First-principles data

Q: What does PBEsol give for D019 Ti3Ga (P63/mmc)?
A: The lattice constant a is 5.617 angstrom, the lattice constant c is 4.588 angstrom, the theoretical density is 5.651 g/cc, the avg. NN distance r_NN is 2.760 angstrom and the Ga–neighbour distance averaged over the 12 closest atoms is 2.799 angstrom.
Experiment gives it a = 5.76 Å (D0_19 (Ni3Sn type)).